Computed values

When ordered CdS0.2Se0.2Te0.6 (space group R3m) (+1.6% uniaxial deformation along [0001], cell otherwise fixed) is calculated with HSE06, the average nearest-neighbor distance is 2.713 Å, the smallest first-neighbour distance of selenium is 2.675 Å and the first-shell Se bond distance (max.) is 2.722 Å.
When CoFeTa4 (space group I422) (strained +1.5% in shear between [110] and [001]) is calculated with r²SCAN, the average nearest-neighbor distance is 2.563 Å, the smallest first-neighbour distance of tantalum is 2.575 Å and the first-shell Ta bond distance (max.) is 3.227 Å.
We ran r²SCAN on GaN (space group R3m) (lattice fixed to that of AlN) and found that its average nearest-neighbor distance is 1.891 Å and its avg. NN distance at the Ga site (4 neighbors) is 1.892 Å.
We ran r²SCAN on ordered Ge0.5SiSn0.5C (space group P3m1) (strained +1.8% in shear between [1-100] and [11-20]) and found that its average nearest-neighbor distance is 2.053 Å, its smallest first-neighbour distance of tin is 2.158 Å and its first-shell Sn bond distance (max.) is 2.219 Å.
We ran r²SCAN on BiTaO5 (space group C2/c) (lattice fixed to that of VBiO5) and found that its average nearest-neighbor distance is 1.897 Å and its avg. NN distance at the Ta site (4 neighbors) is 1.837 Å.
We ran r²SCAN on Lu3NbN4 (space group Cmmm) (on the lattice of Sc3NbN4) and found that its average nearest-neighbor distance is 2.200 Å and its avg. NN distance at the Lu site (6 neighbors) is 2.245 Å.
We ran r²SCAN on w-AlN (strained +2.25% in shear between [0001] and [1-100]) and found that its average nearest-neighbor distance is 1.883 Å, its smallest first-neighbour distance of aluminum is 1.882 Å and its first-shell Al bond distance (max.) is 1.899 Å.
When L12 PtNi3 (space group Pm-3m) (+2% biaxial strain in the (110) plane, other dimensions held) is calculated with r²SCAN, the average nearest-neighbor distance is 2.562 Å, the smallest first-neighbour distance of platinum is 2.562 Å and the first-shell Pt bond distance (max.) is 2.613 Å.
We ran r²SCAN on Al4P3As (space group Amm2) (on the lattice of Ga4P3As) and found that its average nearest-neighbor distance is 2.372 Å and its avg. NN distance at the Al site (4 neighbors) is 2.384 Å.
We ran r²SCAN on wurtzite AlSb (space group P63mc) (-2.25% biaxial strain in the (0001) plane, other dimensions held) and found that its average nearest-neighbor distance is 2.631 Å, its smallest first-neighbour distance of aluminum is 2.631 Å and its first-shell Al bond distance (max.) is 2.659 Å.
When Ga2S3 (space group I4_1md) is calculated with r²SCAN (remark: doubtful: two programs disagree under PBEsol), the average nearest-neighbor distance is 2.248 Å.
We ran HSE06 on ordered K0.5Li0.5CuBr2 (space group I222) (+1% uniaxial deformation along [010], cell otherwise fixed) and found that its average nearest-neighbor distance is 2.472 Å, its smallest first-neighbour distance of copper is 2.282 Å and its first-shell Cu bond distance (max.) is 2.675 Å.